First-principles data

[HSE06] WPt (space group Amm2), neutral W vacancy (next to 8 Pt and 4 W), 36-atom cell: DOS near E_F (about ±0.4 eV) = 0.490 states/eV per atom
[r2SCAN] hexagonal Ta3AlB8 (space group No. 191), Ti_Ta (site 1 of 2), substituted fraction x = 1/12: substitution energy E_sub = -1.67 eV
[HSE06] monoclinic Cr2AsPS8 (space group No. 8): magnetic moment per atom = 0.50 μB/atom
[r2SCAN] orthorhombic Bi2SiO5 (space group No. 36): optical absorption threshold at 10 per micron = 4.824 eV, reflectance at 589 nm = 14.44 %, n(589 nm) = 2.225, extinction coefficient at 589 nm = 0.000, n(193 nm) = 2.580, extinction coefficient at 193 nm = 1.299
[r2SCAN] monoclinic MgPb4Se5 (space group No. 12), neutral V_Se (site 3 of 3), pure-element reservoirs, 30-atom supercell: E_f = 2.76 eV
[r²SCAN+rVV10] trigonal TaMo3S7Te (space group No. 156), neutral V_Mo (site 3 of 3), 36-atom simulation cell: average nearest-neighbor outward relaxation at the defect site = 0.169 Å, greatest distance moved by any host atom = 0.420 Å
[r²SCAN+rVV10] cubic NbNiCuAl (space group No. 216), neutral V_Nb, pure-element reservoirs, 32-atom supercell: E_f = -0.96 eV
[PBEsol] rhombohedral AuBi2Te (space group No. 166), (11-20)-oriented surface, t_film = 8.3 Å: DOS near E_F (about ±0.2 eV) = 0.684 states/eV per atom